According to PBEsol, Cd2 Mg2 S3 Se1 (space group Imm2, No. 44) has a bulk elastic modulus of 78 GPa.